{"formula": "TaN", "sg": "I41md, No. 109", "case": "P atom occupying a N lattice site, sublattice concentration 1/18", "xc": "r²SCAN", "substitutional energy [eV]": 2.97}
{"formula": "CsRbMgSn", "sg": "Amm2, No. 38", "case": "Sb atom occupying a Sn lattice site (site 1 of 2), sublattice concentration 1/8", "xc": "PET-OMat-S (machine-learned potential)", "substitutional energy [eV]": -0.69}
{"formula": "Nb3In", "sg": "P4/mmm, No. 123", "case": "Ga atom occupying an In lattice site, sublattice concentration 1/8", "xc": "HSE", "substitutional energy [eV]": -0.38}
{"formula": "SrAg6Zn6", "sg": "C2/m, No. 12", "case": "Al atom occupying a Zn lattice site (site 1 of 2), sublattice concentration 1/12", "xc": "HSE", "substitutional energy [eV]": -0.05}
{"formula": "In4Al2N3P3", "sg": "Cm, No. 8", "case": "Se atom occupying a P lattice site (next to 2 Al and 2 In), sublattice concentration 1/9", "xc": "HSE", "substitutional energy [eV]": -0.71}
{"formula": "KNaCd2Sb2", "sg": "P-3m1", "case": "Sr substituting for K, 1 in 4", "xc": "r²SCAN", "substitutional energy [eV]": -0.51}
{"formula": "Sr2AuIn6", "sg": "P-3m1, No. 164", "case": "Ag atom occupying an In lattice site, sublattice concentration 1/36", "xc": "r²SCAN", "remark": "doubtful: the k-mesh, or the interpolation on it, may be too coarse", "substitutional energy [eV]": 0.41}
{"formula": "Pt2Bi3Te", "sg": "P-3, No. 147", "case": "Pd atom occupying a Pt lattice site (next to 6 Bi), sublattice concentration 1/12", "xc": "PET-MAD-S 1.6 (machine-learned potential)", "substitutional energy [eV]": 0.24}